Relaxed structures from a DFT study of an ordered alloy with N on 1 of 8 P sites in InP (F-43m); neutral In8P7N cell of symmetry F-43m, in shear on (111) along [11-2]

They can include metastable forms, forms that only their symmetry keeps from distorting, and reference structures, such as a clean host or a free molecule. Many lattices were held, and may come from another functional.

The crystal with its guest (In8P7N), relaxed in RPBE with its shear strain held at 28% and its other strains free:
{"group": "Cm", "cell": {"a": 13.529, "b": 8.707, "c": 9.334, "beta": 133.33}, "sites": [["In", "2a", 0.4886, 0.5, 0.458], ["In", "2a", 0.4889, 0, 0.4805], ["In", "2a", 0.4891, 0.5, 0.0189], ["In", "2a", 0.4892, 0, 0.997], ["In", "4b", 0.2498, 0.275, 0.9996], ["In", "4b", 0.257, 0.2609, 0.507], ["N", "2a", 0.3706, 0.5, 0.1204], ["P", "2a", 0.3601, 0, 0.1103], ["P", "2a", 0.3804, 0, 0.6307], ["P", "2a", 0.4048, 0.5, 0.6551], ["P", "4b", 0.1283, 0.2524, 0.6228], ["P", "4b", 0.1289, 0.2526, 0.1351]]}

The crystal with its guest (In8P7N), relaxed in RPBE with its shear strain held at 35% and its other strains free:
{"group": "Cm", "cell": {"a": 13.389, "b": 8.702, "c": 9.371, "beta": 134.26}, "sites": [["In", "2a", 0.0232, 0.5, 0.0375], ["In", "2a", 0.036, 0, 0.053], ["In", "2a", 0.465, 0, 0.4813], ["In", "2a", 0.4769, 0.5, 0.4902], ["In", "4b", 0.2498, 0.2561, 0.9803], ["In", "4b", 0.2502, 0.2196, 0.5176], ["N", "2a", 0.2504, 0, 0.3878], ["P", "2a", 0.2494, 0.5, 0.8292], ["P", "2a", 0.2497, 0, 0.8377], ["P", "2a", 0.2501, 0.5, 0.4105], ["P", "4b", 0.0129, 0.2514, 0.8829], ["P", "4b", 0.4868, 0.2515, 0.3556]]}

The crystal with its guest (In8P7N), relaxed in RPBE with its shear strain held at 31.5% and its other strains free:
{"group": "Cm", "cell": {"a": 13.468, "b": 8.726, "c": 9.46, "beta": 134.52}, "sites": [["In", "2a", 0.4869, 0.5, 0.0188], ["In", "2a", 0.4874, 0.5, 0.4551], ["In", "2a", 0.4875, 0, 0.4758], ["In", "2a", 0.4878, 0, 0.9994], ["In", "4b", 0.245, 0.2759, 0.9951], ["In", "4b", 0.2604, 0.2605, 0.5103], ["N", "2a", 0.3678, 0.5, 0.1177], ["P", "2a", 0.3551, 0, 0.1051], ["P", "2a", 0.3875, 0, 0.6376], ["P", "2a", 0.4112, 0.5, 0.6615], ["P", "4b", 0.1294, 0.2522, 0.6217], ["P", "4b", 0.1296, 0.2522, 0.1375]]}
